According to DFT-HSE06, a substitutional S impurity at the C site next to the C self-interstitial in 4H-SiC (P63mc) (4H polytype, charge +1, spin 1/2, on the hexagonal site of C, about C1 symmetry, nucleus: C with 4 Si at 1.86 to 1.89 Å, 2.69 Å from the atom with the most spin) has an isotropic ¹³C hyperfine coupling a of 25.7 MHz, an axial ¹³C hyperfine coupling b (A∥ = a + 2b) of 2.95 MHz, a net spin on the atom (in its Voronoi cell) of 0.028 electrons, a net s spin on the atom (in its PAW sphere) of 0.004 electrons and a net p spin on the atom (in its PAW sphere) of 0.014 electrons.
According to PBEsol on HSE06 geometries, the Be–vacancy pair in C (Fd-3m) (charge +1, spin 1/2, about Cs symmetry, nucleus: C with 3 C at 1.51 to 1.53 Å and 1 Be at 1.95 Å, 2.67 Å from the atom with the most spin, mean of 2 alike) (remark: may not be the lowest state of this charge) has an isotropic ¹³C hyperfine coupling a of 12.4 MHz, an axial ¹³C hyperfine coupling b (A∥ = a + 2b) of 4.25 MHz and a net spin on the atom (in its Voronoi cell) of 0.037 electrons.